First-principles data

Task: estimate the transition-state theory with Eckart tunneling on PBE0-D3(BJ)//ωB97X-D3(BJ) result for the gas-phase abstraction Ru(MeCp)2 + H → Ru(cyclo[C(CH2)CHCHCHCH])(MeCp) + H2 (remark: not checked against measurements).
Answer: log10 of the high-pressure-limit rate constant (cm³ molecule⁻¹ s⁻¹) at 100 °C -12.7, log10 of the high-pressure-limit rate constant (cm³ molecule⁻¹ s⁻¹) at 200 °C -12.2, log10 of the high-pressure-limit rate constant (cm³ molecule⁻¹ s⁻¹) at 300 °C -11.8 and log10 of the high-pressure-limit rate constant (cm³ molecule⁻¹ s⁻¹) at 400 °C -11.5